With r2SCAN, we obtain for Ca3LaTl4 (space group R-3m) a permittivity at 633 nm (ε1) of -9.1 and a permittivity at 633 nm (ε2) of 14.